Calculated properties

crystal	symmetry	system	functional	remark	result
transport of a substitutional Cl atom with an accompanying vacancy on the Ru sublattice along the Σ3 (111)[1-10] symmetric tilt grain boundary of CsCl-prototype RuAl	-	-	RPBE	not checked against measurements; may depend on the cell's width	migration barrier along [1-10] 2.88 eV; migration barrier along [11-2] 2.88 eV; lowest activation energy for migration along the boundary minus that in the bulk 0.73 eV; migration barrier in the easiest direction minus the bulk's, plus the segregation energy -2.27 eV
Al3Nb	#139	ruthenium diffusion by exchange with a vacancy, starting from Ru on Al's site and a vacancy of Al, whose lowest pair has Ru moved to Nb's site	optB86b-vdW on r2SCAN geometries	not checked against measurements; activation energies built on it missed their lab check	barrier to migration parallel to the (001) plane 1.01 eV; upper bound on the barrier to 3D long-range migration, E_m 1.54 eV; maximum saddle-point energy of the dopant-moving jumps, with the lowest dopant–vacancy pair as zero 1.01 eV